DFT results

According to DFT-LDA, antimony selenide (Sb₂Se₃) (Pnma, orthorhombic) (biaxially strained by +2% in the (100) plane) (remark: doubtful) has an electron effective mass of 0.29 mₑ. Experiment gives unstrained Sb2Se3 (Pnma) an electron mass of 2.2 m_e. At the GGA-PBE level, zirconium germanate (ZrGeO₄) (P4̄m2, tetragonal) shows an electron effective mass of 0.25 mₑ. According to GGA-PBE, cubic tungsten trioxide (ε_[110] = -3%, uniaxial) (remark: doubtful) has an electron effective mass of 0.24 mₑ. In experiments on unstrained WO3 (P21/c), the electron mass is 0.9 m_e (298 K, approximate value). At the GGA-PBEsol level, Lu₂AsPO₈ (I4̄m2, tetragonal) shows an electron effective mass of 0.56 mₑ.